Computed values

antiperovskite Ca$_{3}$SbN by DFT (r2SCAN) -> bulk modulus 63 GPa
Rh$_{2}$Si in Pnma by r2SCAN+rVV10 -> bulk modulus 251 GPa
ZrTi$_{2}$SnN in Cmcm by DFT (r2SCAN) -> bulk modulus 140 GPa
TlThF$_{5}$ in P2$_{1}$/c by r2SCAN+rVV10 -> bulk modulus 54 GPa
BiCuPdS3 in P212121 by DFT (r2SCAN) -> bulk modulus 60 GPa
Hf$_{2}$PbC MAX phase by DFT (r2SCAN) -> bulk modulus 134 GPa
Nb$_{4}$V$_{2}$Si$_{5}$ in Ibam by DFT (r2SCAN) -> bulk modulus 204 GPa
ZrV$_{2}$O$_{6}$ in Cm by DFT (r2SCAN) -> bulk modulus 170 GPa